Formula & Symmetry & System & Theory & Atomic volume [Å^3/atom] \\
\hline
Mo1 N2 Ti1 & P-6m2 & 12% unlike-species pairs, P-6m2 ordering & DFT (PBE) & 9.9 \\
Ca1 Ga2 Pb2 Zr1 & Amm2 & - & PET-OMat-S (machine-learned potential) & 25.2 \\